Compound & Space group & Method & ΔH$_{f}$ [eV per atom] \\
\hline
Cu2ZrS3 & C2/m & SevenNet-l3i5 (machine-learned potential) & -0.87 \\